First-principles data

Formula; Space group; System; Theory; Adsorption energy of CO by HSE06+D4 [eV]
Pt2I3Cl; P21; (100) surface; the study of adsorption in HSE06+D4 (starting from r2SCAN's structures); -0.07